## rutile SnO2 in P42/mnm, (001) surface, 6.4 Å film
PET-OMat-S (machine-learned potential) results
E_surf: 1.64 J/m^2

## AlN (aluminum nitride) in Fm-3m, cubic, (0 0 1) slab, film 16.2 angstroms in thickness
MACE-MPA-0+D3(BJ) (machine-learned potential) results
E_surf: 1.94 J/m^2

## ordered PtGe0.5Si0.5 in Pmn21, orthorhombic, (1 0 0) slab, film 7.3 angstroms in thickness
PBEsol results
E_surf: 1.53 J/m^2

## karrooite (MgTi2O5) in Cmcm, orthorhombic, (0 0 1) slab, film 5.0 angstroms in thickness
MACE-MPA-0 (machine-learned potential) results
E_surf: 1.17 J/m^2

## B1 CeS, (1 1 0) slab, film 16.1 angstroms in thickness
SevenNet-0 (machine-learned potential) results
E_surf: 1.02 J/m^2

## hübnerite (MnWO4), (0 0 1) slab, film 5.0 angstroms in thickness
MACE-MPA-0 (machine-learned potential) results
E_surf: 0.85 J/m^2

## Li5AlO4 in Pmmn, (010) surface, 6.4 Å film
WC results
remark: doubtful: it includes the strain energy of another functional's geometry
E_surf: 1.05 J/m^2

## CeB6 in Pm-3m, (111) surface, 4.7 Å film
LDA results
remark: doubtful: it includes the strain energy of another functional's geometry
E_surf: 2.02 J/m^2

## MnFe3 intermetallic in R-3m, rhombohedral, (11-20) slab, film 7.2 angstroms in thickness
PET-OMat-S (machine-learned potential) results
E_surf: 2.59 J/m^2

## zinc-blende AlP, (1 1 0) slab, film 13.6 angstroms in thickness
MACE-MPA-0+D3(BJ) (machine-learned potential) results
E_surf: 1.12 J/m^2

## ordered Ta0.5Nb0.5As0.5P0.5 in Imm2, orthorhombic, (0 1 0) slab, film 6.9 angstroms in thickness
PET-OMAD-S (machine-learned potential) results
E_surf: 2.59 J/m^2

## InAlO3 (indium aluminum oxide) in R3c, rhombohedral, (11-20) slab, film 7.7 angstroms in thickness
MACE-MPA-0 (machine-learned potential) results
E_surf: 1.22 J/m^2

## SnSb (tin antimonide) in I-4m2, tetragonal, (1 0 0) slab, film 12.1 angstroms in thickness
PET-OMat-S (machine-learned potential) results
E_surf: 0.21 J/m^2

## FePtNi2 intermetallic in Imma, orthorhombic, (1 1 0) slab, film 4.2 angstroms in thickness
BLYP results
remark: doubtful: it includes the strain energy of another functional's geometry
E_surf: 1.33 J/m^2

## FeCoNi intermetallic in I4mm, tetragonal, (1 0 0) slab, film 6.2 angstroms in thickness
EAM (force field) results
E_surf: 2.02 J/m^2

## hawleyite (CdS), (1 1 0) slab, film 16.7 angstroms in thickness
PET-OMAD-S (machine-learned potential) results
E_surf: 0.42 J/m^2